{"compound": "the reaction Mo((CH3)3CN)2(N(CH3)2)2* → Mo((CH3)3CN)2(N(CH3)2)* + N(CH3)2* on Mo(110) precovered with 4.6 NH per nm²", "system": "1.75 nm² cell", "method": "harmonic transition-state theory on RPBE//rev-vdW-DF2", "remark": "may be too fast, as any rise to the separated fragments isn't counted", "log10(reaction probability per collision from the gas) at 300 °C, site blocking by the layer ignored": -23.0}
{"compound": "the reaction Ru(EtCp)(dmpd)* → Ru(EtCp)* + dmpd* on Ru(0001) precovered with 5.0 H per nm²", "system": "1.59 nm² cell, dmpd: 2,4-dimethylpentadienyl", "method": "harmonic transition-state theory on rev-vdW-DF2", "remark": "this method missed its lab check on clean surfaces' barriers; the search may have missed a lower arrangement of the layer; any barrier to entering the layer is left out; DFT didn't follow the whole path; may be too fast, as any rise to the separated fragments isn't counted", "log10(reaction probability per collision from the gas) at 300 °C, site blocking by the layer ignored": 0.0}